Computed values

We ran RPBE ΔSCF on r²SCAN+rVV10 geometries on a surface Ru atom (bonded to H, 6 Al and 4 Ru; level with the adsorbate-free surface's top heavy atom; one of 2 alike) beside reacted Ru(EtCp)2 (split into C14H17Ru (on Al and Ru) and H (on Ru)) on bare RuAl(110) (coverage 1.00 per nm²) (remark: its lab check passed, but had no case like this; other products may be lower) and found that its binding energy offset of the ruthenium 3d5/2 photoemission peak from the substrate's own peak is -0.07 eV.